formula; symmetry; system; method; remark; base-10 logarithm of the solid solubility of argon at 100 °C in atoms per matrix atom; base-10 logarithm of the solid solubility of argon at 400 °C in atoms per matrix atom; base-10 logarithm of the solid solubility of argon at 800 °C in atoms per matrix atom
NiAl; Pm-3m; interstitial Ar, under 1 bar of Ar, if no compound forms; r2SCAN+rVV10 on rescaled r2SCAN geometries; "not checked against measurements; the small cell strains the interstitial, raising its energy"; -164.7; -94.1; -61.3